DFT (r2SCAN) gives the (11-20) surface of CaGa2AlAs3 (calcium gallium aluminum arsenide) in R3m, rhombohedral a ΔE_ads of undissociated NH3 at the r²SCAN level of -1.23 eV.